First-principles data

| Compound | Space group | Case | Theory | Result |
|---|---|---|---|---|
| Nb2CN | P-3m1 | - | r²SCAN | a 3.036 angstrom; cell parameter along the c axis 16.43 angstrom; volumetric mass density 8.045 g/cc; mean nearest-neighbour distance 2.199 angstrom |
| TaV<sub>2</sub>Si<sub>6</sub> | C222 | ε<sub>biax</sub> = +3% in the (001) plane | r²SCAN | a 4.795 angstrom; b-axis lattice constant 8.227 angstrom; cell parameter along the c axis 6.341 angstrom; volumetric mass density 5.993 g/cc; mean nearest-neighbour distance 2.495 angstrom; minimum distance from Ta to its nearest neighbors 2.597 angstrom |
| BaCu2Si | P63/mmc | - | r²SCAN | a 4.173 angstrom; cell parameter along the c axis 11.27 angstrom; volumetric mass density 5.717 g/cc; mean nearest-neighbour distance 2.606 angstrom |
| Ag2HgPbS2Te2 | C2 | -1% uniaxial strain along [010] | r²SCAN | a 13.87 angstrom; b-axis lattice constant 6.091 angstrom; cell parameter along the c axis 6.241 angstrom; volumetric mass density 6.600 g/cc; mean nearest-neighbour distance 2.605 angstrom; minimum distance from Pb to its nearest neighbors 2.586 angstrom |